| Crystal | Symmetry | System | Theory | Result |
|---|---|---|---|---|
| tetragonal Ga4BAs5 | I-4m2 | under uniaxial strain of +2% in the [100] direction | revPBE0 | calculated Eg^dir 1.705 eV; E_strained − E_unstrained 3.482 meV/atom; longitudinal stress in uniaxial tension (+) or compression (−) 2.604 GPa |
| hexagonal CaAgP | P6_3/mmc | - | GW (G0W0@r²SCAN) | calculated Eg^dir 0.800 eV |